B2 TiRu (space group Pm-3m), at 9 GPa by PBE (remark: without LO-TO splitting) → ω_max(Γ) 239 cm-1
SrCaW2O8 (space group I-4) by HSE06@PBE → calculated VBM–CBM gap 6.0 eV